- TaVPt2Al2 (space group P-4m2): optB88-vdW energy of mixing from TaPtAl and VPtAl in the F-43m structure 13.39 meV/atom, highest zone-centre vibration of the computed cell 333.0 cm⁻¹